[r2SCAN] Sr2HgIrO6 (space group R-3, No. 148): electron density of states mass = 1.1 m_e, effective density of conduction states at 300 K = 2.8e+19 per cm³, distance to the next conduction band of its spin = 0.34 eV, hole mass = 3.0 m_e, hole density of states mass = 3.0 m_e, effective density of valence states at 300 K = 1.3e+20 per cm³
[r2SCAN] Ba2Pd3Ga4Sn (space group P-4m2, No. 115): width of hyperbolic range = 0.00 eV, mean interband ε2 from 800 to 2500 nm = 39